- FeIr₅ in Cmmm, under uniaxial strain of +2.4% in the [100] direction: TPSS electronic density of states near the Fermi level (within about 0.4 eV) 1.043 states/eV per atom, max. atomic spin moment ms 2.686 μ_B